* film of Ta(110) (Im-3m) on GeS(100) (Pnma): r2SCAN+rVV10 minimum interfacial distance 2.40 angstrom, interfacial dipole -0.19 eV
* AlAsSb (62.5% Sb)/CdS0.5Se0.4375Te0.0625 interface, (110) orientation, at the in-plane lattice constant of InP: HSE06+SOC (remark: this method failed a lab check: barrier for electrons) conduction band discontinuity ΔEc (positive if higher in CdS0.5Se0.4375Te0.0625) -0.928 eV